{"compound": "low-density amorphous structure of InGaZnO4 at 5.24 grams per cubic centimetre", "system": "O atom (neighbours Ga at 1.83 Å (which has 4 O), Ga at 1.83 Å (4 O), Zn at 2.03 Å (4 O)), quenched, defect-free, sample ID 4, 1 eV broadening applied, energy calibrant: measured ZnO peak", "method": "LAK with a full core hole on r2SCAN geometries", "remark": "such values missed their lab check; a learned potential made the glass", "O K-edge absorption onset at a cross section of 0.25 Mb [eV]": 532.13, "center of mass of the O K-edge XAS spectrum between 528 and 548 eV [eV]": 538.71, "energy position E_max of the only O K-edge XAS maximum [eV]": 535.5}